compound & symmetry & system & method & remark & result \\
\hline
AgGaTeS & I212121 & - & r²SCAN+rVV10 & - & density 5.55 g/cm³; cohesive energy 3.37 eV/atom \\
alpha-magnesium chloride & - & - & r²SCAN & - & electronic permittivity by r2SCAN 2.55 \\
potassium magnesium vanadate & Pnma & - & r²SCAN & - & formation energy -2.62 eV per atom \\
Si with 3×10¹³ cm⁻³ Ga at +0.52% strain & - & - & effective-mass theory with HSE06 parameters and dopant level & the next with an even envelope & splitting to the next level 33.4 meV \\
C_B(0,0) C_B(1,-1) C_B(1,0) C_N(0,-1) C_N(1,-1) C_N(1,1) defect in hBN under (+1, 0)% strain & - & - & PBE & - & zero-phonon line 1.737 eV; Huang-Rhys factor S 2.08; Stark dipole 13.6 D; triplet above the ground state 1.40 eV \\
CuAcSi & P6$_{3}$/mmc & (10$\bar{1}$2) surface & r²SCAN & - & work function 3.20 eV \\
BeZnO$_{2}$ & Pna2$_{1}$ & - & r²SCAN+rVV10 & - & volume 8.9 Å³ per atom \\
CoLaSi & P4/nmm & (001) surface & r²SCAN & - & barrier to splitting adsorbed NH3 in r2SCAN 0.86 eV; barrier to splitting gaseous NH3 in r2SCAN 0.28 eV; energy of NH3's fragments side by side in r2SCAN -0.96 eV; transition-state energy for splitting NH3 in r2SCAN 0.28 eV; adsorption energy of whole NH3 in r2SCAN -0.58 eV \\
potassium trichloride & C2/m & - & r²SCAN+rVV10 & - & density 2.18 g/cm³; cohesive energy 2.45 eV/atom \\
PtRb$_{2}$Br$_{4}$ & P4/mmm & - & r²SCAN+rVV10 & - & density 4.55 g/cm³; energy above competing phases 47 meV/atom; cohesive energy 3.24 eV/atom \\
K6Gd4O9 & P2/m & - & r²SCANh & - & band gap by r2SCANh 1.56 eV; excess of the least direct gap over the band gap by r2SCANh 0.00 eV \\
NaTa3N5 & Cmcm & - & GGA-PBE & - & formation energy -0.95 eV per atom \\